Calculated properties

B2GP-PLYP-D3(BJ)//ωB97X-D3(BJ) predicts that the gas-phase dissociative electron attachment e⁻ + Cu(nacnac)(N2) → Cu(N2) + nacnac⁻ (nacnac: N,N'-dimethyl-2,4-pentanediiminato) (remark: not checked against measurements; a ligand is only loosely held, with no true bond) has a 0 K thermochemical threshold energy of 2.62 eV.
ωB97M-V//ωB97X-D3(BJ) predicts that the gas-phase dissociative electron attachment e⁻ + Sb(SMe)3 → Sb(SMe)2 + SMe⁻ (remark: not checked against measurements) has a 0 K thermochemical threshold energy of 0.62 eV.
B2GP-PLYP-D3(BJ)//ωB97X-D3(BJ) predicts that the gas-phase ion-pair formation e⁻ + LaCl3(py) → LaCl2(py)⁺ (rearranged) + Cl⁻ + e⁻ (py: pyridine) (remark: not checked against measurements) has a 0 K thermochemical threshold energy of 6.94 eV.
r2SCAN-D4//ωB97X-D3(BJ) predicts that the gas-phase dissociative electron attachment e⁻ + Ti(GeH3)(NMe2)3 → Ti(NMe2)3 + GeH3⁻ (remark: not checked against measurements) has a 0 K thermochemical threshold energy of 0.97 eV.
B2GP-PLYP-D3(BJ)//ωB97X-D3(BJ) predicts that the gas-phase dissociative electron attachment e⁻ + SbH2(OSiMe3) → SbH(OSiMe3) + H⁻ (remark: not checked against measurements) has a 0 K thermochemical threshold energy of 2.11 eV.
CCSD(T)//ωB97X-D3(BJ) predicts that the gas-phase ion-pair formation e⁻ + Pt(CO)2(NCMe) → Pt(CO)(NCMe)⁻ (rearranged) + CO⁺ + e⁻ (NCMe: acetonitrile) (remark: not checked against measurements) has a 0 K thermochemical threshold energy of 14.04 eV.
PBE0-D3(BJ)//ωB97X-D3(BJ) predicts that the gas-phase dissociative ionization e⁻ + Cu(Me-amd)2 → Cu(Me-amd) + Me-amd⁺ (rearranged) + 2 e⁻ (Me-amd: N,N'-dimethylacetamidinato) (remark: not checked against measurements) has a 0 K thermochemical threshold energy of 11.13 eV.
r2SCAN-D4//ωB97X-D3(BJ) gives the gas-phase dissociative ionization e⁻ + SH(NMe2) → SH + NMe2⁺ (rearranged) + 2 e⁻ (remark: not checked against measurements) a 0 K thermochemical threshold energy of 8.26 eV.
B2GP-PLYP-D3(BJ)//ωB97X-D3(BJ) gives the gas-phase dissociative electron attachment e⁻ + As(NHMe)3 → As(NHMe)2 + NHMe⁻ (remark: not checked against measurements) a 0 K thermochemical threshold energy of 2.38 eV.
CCSD(T)//ωB97X-D3(BJ) gives the gas-phase dissociative ionization e⁻ + TaCl5(AsH3) → TaCl5 + AsH3⁺ + 2 e⁻ (remark: not checked against measurements) a 0 K thermochemical threshold energy of 10.18 eV.
B2GP-PLYP-D3(BJ)//ωB97X-D3(BJ) predicts that the gas-phase dissociative ionization e⁻ + Cu(nacnac)(PF3) → Cu(nacnac) + PF3⁺ + 2 e⁻ (nacnac: N,N'-dimethyl-2,4-pentanediiminato) (remark: not checked against measurements) has a 0 K thermochemical threshold energy of 12.70 eV.
CCSD(T)//ωB97X-D3(BJ) gives the gas-phase dissociative ionization e⁻ + C2F5CH=CH2 → CF3CF2CHCH⁺ (rearranged) + H + 2 e⁻ (parent molecule: 3,3,4,4,4-pentafluoro-1-butene) a 0 K thermochemical threshold energy of 13.31 eV.
ωB97M-V//ωB97X-D3(BJ) predicts that the gas-phase ion-pair formation e⁻ + TaCl4(hfac) → TaCl4⁺ + hfac⁻ + e⁻ (hfac: hexafluoroacetylacetonato) (remark: not checked against measurements) has a 0 K thermochemical threshold energy of 7.37 eV.
PBE0-D3(BJ)//ωB97X-D3(BJ) predicts that the gas-phase dissociative ionization e⁻ + BMe2(CH2SiMe3) → BMe(CH2SiMe3) + CH3⁺ + 2 e⁻ (remark: not checked against measurements) has a 0 K thermochemical threshold energy of 14.26 eV.
CCSD(T)//ωB97X-D3(BJ) predicts that the gas-phase dissociative ionization e⁻ + GeMe3(OMe) → GeMe3 + OCH3⁺ (rearranged) + 2 e⁻ (remark: not checked against measurements) has a 0 K thermochemical threshold energy of 11.28 eV.
B2GP-PLYP-D3(BJ)//ωB97X-D3(BJ) predicts that electron-impact ion-pair formation WOCl₄(THF) → WOCl₃(THF)⁺ + Cl⁻ in the gas phase (thf: tetrahydrofuran) (remark: not checked against measurements) has a 0 K thermochemical threshold energy of 6.46 eV.
PBE0-D3(BJ)//ωB97X-D3(BJ) gives the gas-phase ion-pair formation e⁻ + Cr(CO)4(SMe2) → Cr(CO)4⁻ + Me2S⁺ + e⁻ (remark: not checked against measurements) a 0 K thermochemical threshold energy of 8.20 eV.
r2SCAN-D4//ωB97X-D3(BJ) gives the gas-phase dissociative ionization e⁻ + SeMe(NEt2) → Se(NEt2) + CH3⁺ + 2 e⁻ (remark: not checked against measurements) a 0 K thermochemical threshold energy of 12.09 eV.
r2SCAN-D4//ωB97X-D3(BJ) predicts that the gas-phase ion-pair formation e⁻ + AsCl2(hmds) → AsCl2⁻ + hmds⁺ (rearranged) + e⁻ (hmds: bis(trimethylsilyl)amido) (remark: not checked against measurements; a ground state's spin is unsure) has a 0 K thermochemical threshold energy of 7.11 eV.
B2GP-PLYP-D3(BJ)//ωB97X-D3(BJ) gives the gas-phase dissociative ionization e⁻ + MnCp(CO)2(NCMe) → MnCp(CO)2⁺ + MeCN + 2 e⁻ (NCMe: acetonitrile) (remark: not checked against measurements; a ground state's spin is unsure) a 0 K thermochemical threshold energy of 9.02 eV.
ωB97M-V//ωB97X-D3(BJ) predicts that the gas-phase dissociative ionization e⁻ + Sc(OH)(OiPr)2 → Sc(OH)(OiPr)⁺ + OiPr + 2 e⁻ (remark: not checked against measurements) has a 0 K thermochemical threshold energy of 10.66 eV.
PBE0-D3(BJ)//ωB97X-D3(BJ) gives the gas-phase dissociative ionization e⁻ + LaH(NEtMe)2 → La(NEtMe)2 + H⁺ + 2 e⁻ (remark: not checked against measurements) a 0 K thermochemical threshold energy of 16.45 eV.
B2GP-PLYP-D3(BJ)//ωB97X-D3(BJ) predicts that the gas-phase dissociative electron attachment e⁻ + CoCp(C2Me2)(CO) → Co(C2Me2)(CO)⁻ + Cp (C2Me2: 2-butyne) (remark: not checked against measurements; the double hybrid and the other functionals disagree; a ground state's spin is unsure; spin-contaminated) has a 0 K thermochemical threshold energy of 4.32 eV.
CCSD(T)//ωB97X-D3(BJ) gives the gas-phase dissociative ionization e⁻ + MoCl3(NMe2) → MoCl3 + NMe2⁺ (rearranged) + 2 e⁻ (remark: not checked against measurements) a 0 K thermochemical threshold energy of 8.71 eV.
CCSD(T)//ωB97X-D3(BJ) predicts that the reaction Ni(CO)₃(NH₃)(g) + e⁻ → Ni(CO)₂(NH₃)(g) + CO⁺(g) + 2e⁻ (remark: not checked against measurements; some of this molecule's thresholds have a large triples correction) has a 0 K thermochemical threshold energy of 15.18 eV.
B2GP-PLYP-D3(BJ)//ωB97X-D3(BJ) gives the gas-phase dissociative electron attachment e⁻ + Mo(CO)5(NMe3) → Mo(CO)4(NMe3)⁻ + CO (remark: not checked against measurements) a 0 K thermochemical threshold energy of 0.47 eV.
ωB97M-V//ωB97X-D3(BJ) predicts that the gas-phase ion-pair formation e⁻ + RhCp(vtms)(CO) → RhCp(CO)⁻ + SiMe3(vinyl)⁺ + e⁻ (vtms: vinyltrimethylsilane) (remark: not checked against measurements) has a 0 K thermochemical threshold energy of 9.61 eV.
PBE0-D3(BJ)//ωB97X-D3(BJ) predicts that the gas-phase ion-pair formation e⁻ + V(SiMe3)Cl3 → V(SiMe3)Cl2⁺ (rearranged) + Cl⁻ + e⁻ (remark: not checked against measurements) has a 0 K thermochemical threshold energy of 6.42 eV.
PBE0-D3(BJ)//ωB97X-D3(BJ) predicts that gas-phase e⁻ + GaH₂(hmds) → [GaH₂]⁺ + hmds + 2 e⁻ (dissociative electron-impact ionization) (hmds: bis(trimethylsilyl)amido) (remark: not checked against measurements) has a 0 K thermochemical threshold energy of 11.01 eV.
ωB97M-V//ωB97X-D3(BJ) gives the gas-phase dissociative ionization e⁻ + PtCl2(cod) → PtCl(cod)⁺ + Cl + 2 e⁻ (cod: 1,5-cyclooctadiene) (remark: not checked against measurements) a 0 K thermochemical threshold energy of 10.39 eV.
r2SCAN-D4//ωB97X-D3(BJ) predicts that the gas-phase dissociative ionization e⁻ + ScH(OiPr)2 → Sc(OiPr)2⁺ + H + 2 e⁻ (remark: not checked against measurements) has a 0 K thermochemical threshold energy of 8.38 eV.
ωB97M-V//ωB97X-D3(BJ) predicts that the gas-phase ion-pair formation e⁻ + MnCp(CO)(OH2) → Mn(CO)(OH2)⁺ + Cp⁻ + e⁻ (remark: not checked against measurements; a ground state's spin is unsure) has a 0 K thermochemical threshold energy of 7.09 eV.